Computed values

At the r²SCAN level, NaAlUO5 (space group C2/c) shows a Bader volume averaged over Na sites of 9.4 Å3, a Bader volume averaged over Al sites of 3.6 Å3, a Bader volume averaged over U sites of 14.1 Å3 and a Bader volume averaged over O sites of 17.3 Å3.
According to r²SCAN, LaAgAuGe2 (space group I-4m2) has a wavelength of the reflectance dip of 670 nm and a reflectance at the dip of 46 %.
According to r²SCAN, Ca3Pd2Ga4 (space group C2/m) has an electronic DOS at the Fermi energy of 0.46 per eV per atom.
According to r²SCAN, Co2CrSi (space group Fm-3m) has an unscreened plasma frequency of 3.04 eV, an rms Fermi velocity ⟨v_F²⟩^(1/2) of 2.65 ×10⁵ m/s, a resistivity–mean free path product (ρλ) of 16.0 ×10⁻¹⁶ Ω m² and a transport spin polarization P_t of 100 %.
According to r²SCAN, Cs2HgF6 (space group P63mc) has an electron density-of-states effective mass of 20 m_0, a conduction band effective density of states N_c at 300 K of 2.2e+21 cm^-3, an energy offset of the next same-spin conduction band of 0.00 eV, a hole mass of 33 m_0, a m*_DOS,h of 18 m_0 and an effective density of states for holes at T = 300 K of 2e+21 cm^-3.
According to r2SCAN+rVV10, RuI2Br (space group Amm2) has a distance between the nearest ruthenium and bromine atoms of 2.50 Å and a distance between the nearest ruthenium and iodine atoms of 2.64 Å.
At the r²SCAN level, MgPd3As2 (space group C2/m) shows a palladium 4d occupation number per atom of 9.2, a normalized first moment of the occupied Pd 4d projected density of states about E_F of -3.47 eV, an arsenic 4s occupation number per atom of 1.7, a normalized first moment of the occupied As 4s projected density of states about E_F of -11.72 eV, an arsenic 4p occupation number per atom of 3.8 and a normalized first moment of the occupied As 4p projected density of states about E_F of -4.16 eV.
At the r2SCAN+rVV10 level, C22H30N4O6 (space group P-1) shows a distance between the nearest hydrogen and oxygen atoms of 1.00 Å, a distance between the nearest carbon and hydrogen atoms of 1.08 Å, a distance between the nearest carbon and oxygen atoms of 1.24 Å, a distance between the nearest carbon and nitrogen atoms of 1.31 Å and a d_NN(C–C) of 1.38 Å.
At the r²SCAN level, Li2SnN2 (space group P-3m1) shows an average volume per atom of 10.0 Å³ per atom.
At the r2SCAN shifted to the HSE06 gap level, Ba3Cu2Al2F16 (space group P2_1) shows an energy at which direct absorption first reaches 1 per micrometre of 5.10 eV, a calculated absorption onset relative to the band gap of 0.01 eV, an energy at which direct absorption first reaches 10 per micrometre of 8.08 eV, a coefficient of direct absorption for 589 nm light of 0.00 per μm and an ideal solar cell efficiency for a 0.5 μm thick absorber with direct absorption only of 0.0 %.
At the r2SCAN+U shifted to the HSE06 gap level, GaCrVO6 (space group P4_2nm) shows a n(E ⊥ c) at 589 nm of 3.07 and a refractive index along the c axis at 589 nm of 2.93.
According to HSE06, RbTlGa2F8 (space group I-4) has a calculated energy gap of 6.22 eV.
According to r2SCAN+rVV10, PbOs2O2Cl6 (space group Immm) has an electric field gradient V_zz at Pb of -12.2 ×10²¹ V/m², an asymmetry parameter of the electric field gradient at Pb of 0.36, an electric field gradient V_zz at O of 3.12 ×10²¹ V/m², an asymmetry parameter of the electric field gradient at O of 0.06, an absolute value of eQV_zz/h at the oxygen nucleus of 1.93 MHz and a highest-frequency O NQR line of 0.579 MHz.
At the r²SCAN level, MgMnGe (space group Pnma) shows a magnetic moment per atom of 0.00 μ_B/atom.
According to r2SCAN+U, Ba4Mn3TiO12 (space group R-3m) has a VB1–VB2 splitting in the spin channel of the VBM of 0.00 eV.
According to r²SCAN, Sc2RhIr (space group P4/mmm) has a DOS at the Fermi level (SOC included) of 0.25 per eV per atom and a binding energy per atom relative to free atoms (SOC included) of 6.01 eV atom⁻¹.
At the r2SCAN+U level, RbMnHP3O10 (space group C2) shows a CBM effective mass of 1.10 m_0.
According to r²SCAN, Co9S8 (space group Fm-3m) has an electronic DOS at the Fermi energy of 0.30 per eV per atom.
At the r²SCAN level, IrPt2Zn4 (space group Cmmm) shows an electronic DOS at the Fermi energy of 0.28 per eV per atom.
At the r²SCAN level, CsPdP2O7 (space group C2) shows a Bader volume averaged over Cs sites of 37.8 Å3, a Bader volume averaged over Pd sites of 14.0 Å3, a Bader volume averaged over P sites of 2.9 Å3 and a Bader volume averaged over O sites of 17.1 Å3.
According to r²SCAN, LaCo2Al (space group P6_3/mmc) has a Bader volume averaged over La sites of 25.8 Å3, a Bader volume averaged over Co sites of 20.7 Å3 and a Bader volume averaged over Al sites of 12.0 Å3.
At the r²SCAN level, Ba4InIrO8 (space group Cmmm) shows a formation enthalpy of -2.33 eV atom⁻¹.
According to r2SCAN+SOC, Cs2GeCl5F (space group I4mm) has a valence-band spin splitting of 0.00 meV and a CB spin splitting of 0.00 meV.
According to r²SCAN, Ca6NbO8 (space group Fm-3m) has an elastic constant C11 of 212 GPa, an elastic constant C12 of 59.7 GPa and an elastic constant C44 of 69.0 GPa.